Simulation summary

[DFT (PBEsol)] Si2CSn in #42, +1% uniaxial strain along [001]: bulk modulus = 97 GPa
[DFT (PBE)] KLi3Br4 in #221: bulk modulus = 20 GPa
[DFT (PBEsol)] B2 AuLu in Pm-3m: bulk modulus = 108 GPa
[DFT (PBEsol)] InAlP2 in #115, +1.6% biaxial strain in the (100) plane: bulk modulus = 69 GPa